silylated SiO2 (α-cristobalite, (101) face) with 2.4 –OSi(CH₃)₃ and 2.4 residual OH per nm², O atom (in C2HF3O2; bonded to H and C) of reacted CF3COOH (turned into C3H4F3O2 (with CH3 from the slab, on Si)), 0.61 nm⁻² coverage | r²SCAN ΔSCF on r²SCAN+rVV10 geometries (remark: its lab check passed, but had no case like this; one of several forms of this termination; other products may be lower) | O 1s core-electron binding energy (CEBE) from the adsorbate-free substrate's vacuum level on a scale anchored to one measured line: 538.42 eV | ΔEB(O 1s) relative to the substrate line: 1.15 eV | O 1s initial-state shift vs. the substrate line: 0.58 eV | final-state (screening) contribution to the O 1s binding energy shift from the substrate line: 0.57 eV